{"compound": "Pd5Au7", "system": "(100) film, about 13 Å thick ({10-12} on the underlying hexagonal axes), with Ni for the outermost Au", "method": "HISS", "net magnetic moment μ [μB/atom]": 0.10}
{"compound": "VRuIrGa", "space_group": "F4̄3m", "system": "(110) facet, 4.2-Å-thick slab", "method": "r2SCAN", "net magnetic moment μ [μB/atom]": 0.02}
{"compound": "Co₃PtNi₂", "space_group": "P3m1", "system": "(112̄0) facet, 6.4-Å-thick slab", "method": "PBEsol", "net magnetic moment μ [μB/atom]": 1.20}
{"compound": "Mo₂VSe₅Te", "space_group": "Cm", "method": "rev-vdW-DF2", "net magnetic moment μ [μB/atom]": 0.06}
{"compound": "Ru₅Ir₆Co", "space_group": "Immm", "system": "(001) facet, 17.0-Å-thick slab", "method": "r2SCAN+rVV10", "net magnetic moment μ [μB/atom]": 0.30}
{"compound": "CoMnVS₄", "space_group": "Cm", "method": "r2SCAN", "remark": "doubtful", "net magnetic moment μ [μB/atom]": 0.10}
{"compound": "RbCr₅S₈", "space_group": "C2/m", "method": "r2SCAN", "net magnetic moment μ [μB/atom]": 1.07}
{"compound": "Ca₃EuGe₂As₄", "space_group": "Cm", "method": "PBEsol", "net magnetic moment μ [μB/atom]": 0.69}